Computed values

With DD-RSH-CAM, we obtain for palladium in an interstitial position (Pd_i) in monoclinic GaAl7N8 in #8 (ordered phase of the alloy) (remark: a lower state may be missing; a charge may not be stable; a further charge may be stable; this method missed its lab check) a maximum stable charge state, q_max of 4 e.

Calculations on one additional Cl atom incorporated in an amorphous Ta50C25N25 matrix (in one cell, at the most stable site, with nearby atoms Ta 2.40, Ta 2.44, C 2.56, Ta 2.63, C 2.75 Å away) with DFT-r2SCAN (remark: a most stable site has a host atom moved to another place, and a lower one may have been missed; a learned potential made the glass) yield a lowest of the three Cl vibrational frequencies with host atoms fixed of 226 cm-1, a median of the three chlorine vibration frequencies in the frozen-host approximation of 289 cm-1 and a highest of the three Cl vibrational frequencies with host atoms fixed of 367 cm-1.

With ωB97M-V/SMD//B3LYP-D4, we obtain for Si–C bond scission in Si(OH)3-CH3, a molecular model of low-k organosilicate glass, via acidic hydrolysis with H3O⁺ in water (microsolvated by 6 extra waters, 1 mol/L etchant, direct reaction without forming an adduct, not the most favorable path found) (remark: this method missed its lab check; probably too high, as the hydronium must stay beside the bond) a maximum Gibbs energy rise from the reactants or any minimum to a later transition state at 25 °C of 177.6 kJ mol⁻¹.

With r2SCAN ΔSCF on r2SCAN+rVV10 geometries, we obtain for a surface Zn atom (bonded to H and 3 O; 1.0 Å below the adsorbate-free surface's top heavy atom) beside reacted SiHMe3 (split into C3H9Si (on O) and H (on Zn)) on (0001)-oriented wurtzite-phase ZnO, surface-hydroxylated to 5.6 bridging OH groups/nm² (adsorbed at an areal density of 0.92/nm²) (remark: its lab check passed, but had no case like this; the slab has an unscreened polarization field; the slab's own field lowers the top's lines by roughly 0.2 eV against the substrate's; other products may be lower) a Zn 2p3/2 binding energy shift relative to the substrate peak of -0.08 eV and an initial-state contribution to the Zn 2p3/2 core-level shift relative to the substrate peak of 0.16 eV.

With optB88-vdW//rev-vdW-DF2, we obtain for the surface reaction Al(C2H5)2(ads) + Ti(CH3)Cl3(ads) → Al(C2H5)2Cl(ads) + Ti(CH3)Cl2(ads) on Al-terminated Al3Ti(110) (remark: this method puts whole depositions too far uphill) a reaction energy at infinite separation of the adsorbed species of 0.36 eV.

Calculations on a defect pair of zirconium at the silicon position and boron at the silicon position (Zr_Si–B_Si) in quartz (silica) in #154 (charge 0, spin 1/2, about C1 symmetry, nucleus: Zr with 5 O at 1.91 to 2.84 Å, part of the defect, 2.06 Å from the atom with the most spin) with DFT-HSE06 yield a ⁹¹Zr nuclear quadrupole coupling constant (NQCC) of 33.7 MHz, an EFG asymmetry parameter η of 0.83, a N↑ − N↓ in the atom's Voronoi cell of 0.003 electrons, a site-projected net spin of p character (PAW sphere) of 0.002 electrons, a d-projected spin magnetization within the atom's PAW sphere of -0.003 electrons and an atomic f spin population ρf (PAW sphere) of 0.001 electrons.

Calculations on an N atom (in C4H13N2Si; bonded to 2 C and Si) of reacted SiH(NMe2)3 (split into C4H13N2Si (on Ga and N) and C2H6N (on Ga)) on GaN(10-10) (clean surface) (adsorbed at an areal density of 1.01/nm²) with r2SCAN+rVV10 (remark: other products may be lower) yield an interatomic distance between bonded N and C atoms of 1.45 Å, an interatomic distance between bonded N and Si atoms of 1.71 Å and a Δz above the uppermost heavy atom of the adsorbate-free surface of 2.9 Å.

Calculations on the reaction Hf(NH2)Cp2Cl* + H* → Hf(NH2)Cp2* + HCl* on Hf/N-terminated HfN(100) with harmonic transition-state theory on r2SCAN+rVV10//rev-vdW-DF2 (remark: the same calculation in rev-vdW-DF2 missed its lab check on barriers; the path may rise further; the barrier may be far too high, as the path may not begin at the reactant's lowest pose; only an estimate, as no saddle converged; a reactant or product has no intact minimum) yield a common logarithm of the rate constant of the forward reaction in s⁻¹ per site, at 200 °C and unit coverages of -34.5, a common logarithm of the rate constant of the forward reaction in s⁻¹ per site, at 300 °C and unit coverages of -26.0 and a common logarithm of the rate constant of the forward reaction in s⁻¹ per site, at 400 °C and unit coverages of -20.1.

With DFT-HSE06, we obtain for a defect pair of zinc at the aluminum position and fluorine at the oxygen position (Zn_Al–F_O) in corundum (aluminum oxide) (charge +1, spin 1/2, about C1 symmetry, nucleus: O with 3 Al at 1.88 to 1.89 Å and 1 Zn at 2.17 Å, 2.57 Å from the atom with the most spin) a site-projected net spin of p character (PAW sphere) of 0.046 electrons.

With DFT-r2SCAN, we obtain for interstitial K in FeSi-type RuSi in P213 (remark: the guest may have taken a host atom's site) a Q_Bader(K), q = +1 of 0.45 e and a Q_Bader(K), q = 0 of 0.45 e.

Calculations on the recoil ejection of Cl from the surface of monoclinic ZrO2 (-111) slab, initially bare and then modified by exchanging O for 2 Cl (0.8 per nm²) (1.33 nm² slab at 0 K, Cl launched at 6.208 eV along the outward normal from 0.16 Å below the top atom, 2 bonds to substrate Zr, single run) with r2SCAN molecular dynamics yield an instantaneous restoring force experienced by Cl at time 85.04 fs of 0.45 eV/Å.

With r2SCAN with HSE06 band edges, we obtain for fluorine in an interstitial position (F_i) in cubic dysprosia (Dy2O3) in #206 (growth conditions chosen to minimise the dopant's formation energy, F chemical potential -3.54 eV referenced to the element) (remark: a lower state may be missing; the guest's 4f shell is frozen; not checked against measurements) a charge-state +1 formation energy (EF at the VB maximum) of 1.64 eV and a formation energy with the Fermi level at midgap of -0.11 eV.